Calculated properties

- Ti-decorated Σ9 (114)[1-10] symmetric tilt grain boundary in fcc Ir, 0.8 solute atoms per nm²: r²SCAN (remark: this method missed its lab check; a lower structure may exist) lowest segregation energy E_seg,min with respect to the most stable solute site in bulk Ir (negative if bound) -0.41 eV
- C interface diffusion at the Ir(111) ∥ TaN(0001) CSL interface (WC-type TaN, Ta termination), matched at 16:13 surface cells, rotated by 13.9°, TaN strained by 2.7% and 2.7%: GGA-PBEsol (remark: the same calculation in r2SCAN missed its lab check; an idealized interface) segregation energy referenced to the solute's lowest-energy site in bulk Ir (negative values favor segregation) -2.10 eV